Simulation summary

r2SCAN run on amorphous oxide of In and Ga in the atomic ratio 1:1, In atom (bonded to 6 O; 3.43 Å from the defect) at interstitial H (charge +1; as a hydroxyl; nearest metals Ga at 2.5 Å, In at 2.6 Å, In at 2.9 Å, Ga at 3.1 Å and Ga at 3.2 Å) (remark: such values missed their lab check, which had only other elements; a learned potential made the glass) finished: ¹¹⁵In quadrupole coupling C_Q (eQV_zz/h) = 207 MHz, electric field gradient asymmetry parameter = 0.41
HSE06 on r²SCAN geometries run on amorphous multicomponent oxide with In, Ga and Zn cations in a mole ratio of 10:1:1, In atom (bonded to 5 O; 3.65 Å from the defect) at an O vacancy with one H 3.3 Å away (charge -1; as H on metal; the missing O was bonded to 2 Ga and 1 Zn; the metals nearest to the vacant site are Ga at 1.6 Å, In at 2.0 Å, Ga at 2.2 Å, Zn at 3.3 Å and In at 3.7 Å) (remark: such values missed their lab check, which had only other elements; a learned potential made the glass; it may ionize in a larger cell; metals trap two of the electrons, and in HSE06 such forms are almost never as stable as charge +1; includes a lasting rearrangement of the glass) finished: ¹¹⁵In quadrupole coupling C_Q (eQV_zz/h) = 312 MHz